Calculated properties

Task: estimate the r²SCAN result for SrHfRh2 [P4/mmm].
Answer: mean Bader basin volume (Sr) 17.8 Å³, mean Bader basin volume (Hf) 13.1 Å³ and mean Bader basin volume (Rh) 24.4 Å³

Task: estimate the r²SCAN+rVV10 result for Gd(OH)₂I [P2₁/m, monoclinic].
Answer: mean Bader basin volume (Gd) 15.2 Å³, mean Bader basin volume (O) 13.8 Å³, mean Bader basin volume (H) 2.4 Å³ and mean Bader basin volume (I) 38.3 Å³

Task: estimate the r²SCAN result for ordered Hf₀.₅Zr₀.₅Co [P4/mmm, tetragonal].
Answer: mean Bader basin volume (Hf) 14.2 Å³, mean Bader basin volume (Zr) 14.3 Å³ and mean Bader basin volume (Co) 18.2 Å³

Task: estimate the r²SCAN+rVV10 result for Y₆InSe₃ [P2₁/m, monoclinic].
Answer: mean Bader basin volume (Y) 21.6 Å³, mean Bader basin volume (In) 42.2 Å³ and mean Bader basin volume (Se) 32.2 Å³

Task: estimate the r²SCAN result for Ti₄GeC₃ MAX phase.
Answer: mean Bader basin volume (Ti) 8.5 Å³, mean Bader basin volume (Ge) 21.6 Å³ and mean Bader basin volume (C) 12.8 Å³

Q: What does r²SCAN+rVV10 give for LiCePo₂ [R3̄m, rhombohedral]?
A: The mean Bader basin volume (Li) is 4.5 Å³, the mean Bader basin volume (Ce) is 23.6 Å³ and the mean Bader basin volume (Po) is 51.7 Å³.

Task: estimate the r²SCAN result for Na₂BaMg(PO₄)₂ [P3̄, trigonal].
Answer: mean Bader basin volume (Na) 8.2 Å³, mean Bader basin volume (Ba) 22.4 Å³, mean Bader basin volume (Mg) 4.6 Å³, mean Bader basin volume (P) 2.8 Å³ and mean Bader basin volume (O) 15.1 Å³

Task: estimate the r²SCAN result for Bi₃Mg₂Sb₃O₁₄ [R3̄m, rhombohedral].
Answer: mean Bader basin volume (Bi) 17.2 Å³, mean Bader basin volume (Mg) 5.2 Å³, mean Bader basin volume (Sb) 8.9 Å³ and mean Bader basin volume (O) 13.7 Å³

Task: estimate the r²SCAN result for FePd2Au3 [P-1].
Answer: mean Bader basin volume (Fe) 11.0 Å³, mean Bader basin volume (Pd) 15.6 Å³ and mean Bader basin volume (Au) 17.7 Å³

Q: What does r²SCAN give for KIF₄ [I4/mcm, tetragonal]?
A: The mean Bader basin volume (K) is 19.5 Å³, the mean Bader basin volume (I) is 23.6 Å³ and the mean Bader basin volume (F) is 16.9 Å³.

Q: What does r²SCAN give for Sc₃CuIn₃Si₂ [P6̄2m, hexagonal]?
A: The mean Bader basin volume (Sc) is 12.3 Å³, the mean Bader basin volume (Cu) is 16.9 Å³, the mean Bader basin volume (In) is 22.4 Å³ and the mean Bader basin volume (Si) is 25.8 Å³.

Task: estimate the r²SCAN result for ordered In₀.₇₅Ga₀.₂₅ [Pmmn, orthorhombic].
Answer: mean Bader basin volume (In) 25.8 Å³ and mean Bader basin volume (Ga) 22.4 Å³

Task: estimate the r²SCAN result for Y₅ZnGa₂ [I4/mcm, tetragonal].
Answer: mean Bader basin volume (Y) 20.4 Å³, mean Bader basin volume (Zn) 42.0 Å³ and mean Bader basin volume (Ga) 32.4 Å³

Q: What does r²SCAN+U+rVV10 give for TlMoCl₆ [R3̄m, rhombohedral]?
A: The mean Bader basin volume (Tl) is 29.8 Å³, the mean Bader basin volume (Mo) is 11.2 Å³ and the mean Bader basin volume (Cl) is 28.2 Å³.

Task: estimate the r²SCAN+rVV10 result for RbBiBeS₃ [P2₁/m, monoclinic].
Answer: mean Bader basin volume (Rb) 27.1 Å³, mean Bader basin volume (Bi) 22.3 Å³, mean Bader basin volume (Be) 2.2 Å³ and mean Bader basin volume (S) 32.5 Å³

Task: estimate the r²SCAN result for MgCo₄Si₆ [I4̄2m, tetragonal].
Answer: mean Bader basin volume (Mg) 5.6 Å³, mean Bader basin volume (Co) 13.8 Å³ and mean Bader basin volume (Si) 13.8 Å³

Task: estimate the r²SCAN result for Y₃Sc [Imm2, orthorhombic].
Answer: mean Bader basin volume (Y) 30.1 Å³ and mean Bader basin volume (Sc) 32.0 Å³

Task: estimate the r²SCAN result for HoGa [Cmcm].
Answer: mean Bader basin volume (Ho) 18.9 Å³ and mean Bader basin volume (Ga) 27.6 Å³

Q: What does r²SCAN+rVV10 give for vacancy-ordered double perovskite K₂SnCl₆ [Fm3̄m, cubic]?
A: The mean Bader basin volume (K) is 22.2 Å³, the mean Bader basin volume (Sn) is 12.1 Å³ and the mean Bader basin volume (Cl) is 30.8 Å³.

Task: estimate the r²SCAN result for RuIrGaAl [F4̄3m, cubic].
Answer: mean Bader basin volume (Ru) 17.8 Å³, mean Bader basin volume (Ir) 21.3 Å³, mean Bader basin volume (Ga) 10.1 Å³ and mean Bader basin volume (Al) 4.5 Å³

Task: estimate the r²SCAN+U result for CdMnPuO₆ [P3̄1c, trigonal].
Answer: mean Bader basin volume (Cd) 14.4 Å³, mean Bader basin volume (Mn) 6.7 Å³, mean Bader basin volume (Pu) 14.0 Å³ and mean Bader basin volume (O) 13.0 Å³

Task: estimate the r²SCAN result for CaLaY2Co [P4/mmm].
Answer: mean Bader basin volume (Ca) 21.6 Å³, mean Bader basin volume (La) 33.1 Å³, mean Bader basin volume (Y) 33.3 Å³ and mean Bader basin volume (Co) 38.0 Å³

Task: estimate the r²SCAN+U result for SrLa₂Co₃O₉ [P1̄, triclinic].
Answer: mean Bader basin volume (Sr) 15.0 Å³, mean Bader basin volume (La) 16.9 Å³, mean Bader basin volume (Co) 7.0 Å³ and mean Bader basin volume (O) 11.2 Å³

Task: estimate the r²SCAN result for La(SO₄)Cl [P2₁/c, monoclinic].
Answer: mean Bader basin volume (La) 18.2 Å³, mean Bader basin volume (S) 3.4 Å³, mean Bader basin volume (Cl) 28.3 Å³ and mean Bader basin volume (O) 14.8 Å³

Task: estimate the r²SCAN result for L12-ordered CoNi₃.
Answer: mean Bader basin volume (Co) 10.4 Å³ and mean Bader basin volume (Ni) 10.7 Å³

Q: What does r²SCAN+rVV10 give for AgGa₅Te₈ [P4̄2m, tetragonal]?
A: The mean Bader basin volume (Ag) is 24.6 Å³, the mean Bader basin volume (Ga) is 18.3 Å³ and the mean Bader basin volume (Te) is 39.2 Å³.

Task: estimate the r²SCAN+rVV10 result for NbOF₃ [P4₂/mnm, tetragonal].
Answer: mean Bader basin volume (Nb) 9.0 Å³, mean Bader basin volume (O) 14.1 Å³ and mean Bader basin volume (F) 14.2 Å³

Task: estimate the r²SCAN+rVV10 result for AsO₂ [P2₁/m, monoclinic].
Answer: mean Bader basin volume (As) 11.2 Å³ and mean Bader basin volume (O) 15.1 Å³

Q: What does r²SCAN give for CrNiRh₆ [P4/mmm, tetragonal]?
A: The mean Bader basin volume (Cr) is 9.4 Å³, the mean Bader basin volume (Ni) is 10.4 Å³ and the mean Bader basin volume (Rh) is 14.4 Å³.

Q: What does r²SCAN give for YCo₂Si₂ [I4/mmm, tetragonal]?
A: The mean Bader basin volume (Y) is 14.0 Å³, the mean Bader basin volume (Co) is 13.8 Å³ and the mean Bader basin volume (Si) is 15.2 Å³.

Task: estimate the r²SCAN result for Cu6CoSnS8 [F-43m].
Answer: mean Bader basin volume (Cu) 13.1 Å³, mean Bader basin volume (Co) 12.3 Å³, mean Bader basin volume (Sn) 17.5 Å³ and mean Bader basin volume (S) 22.9 Å³

Task: estimate the r²SCAN+rVV10 result for C₇H₁₂Ag₃N₃O₆S [P1̄, triclinic].
Answer: mean Bader basin volume (Ag) 21.7 Å³, mean Bader basin volume (C) 8.7 Å³, mean Bader basin volume (O) 15.4 Å³, mean Bader basin volume (N) 15.2 Å³, mean Bader basin volume (H) 3.7 Å³ and mean Bader basin volume (S) 5.1 Å³